First-principles data

According to transition-state theory on rev-vdW-DF2//r2SCAN+rVV10, (cyclopentadienyl)tris(dimethylamido)hafnium adsorbed on a full inhibitor layer of benzotriazole (bound by benzotriazole + OH* → C6H4N3* + H2O; 2.1 per nm²), less one molecule per cell, on amorphous SiO₂ with 4.1×10¹⁴ OH/cm² (supercell area of 1.45 nm²) (remark: not checked against measurements; one patch of a glass that a learned potential made; the reference layer relaxed to a lower form; the slab has a lower form; with estimated vibrations) has an activation energy for molecular desorption from the Arrhenius equation at 250 °C of 0.76 eV, a log10 of the rate constant for non-dissociative desorption in s⁻¹ at 150 °C of 10.1, a log10 of the rate constant for non-dissociative desorption in s⁻¹ at 250 °C of 11.8 and a log10 of the rate constant for non-dissociative desorption in s⁻¹ at 350 °C of 13.0.